With OFR2, we obtain for a sheet of Co2AsTe2 (two layers, turned 180°, Te over Te) a WF of 4.59 eV.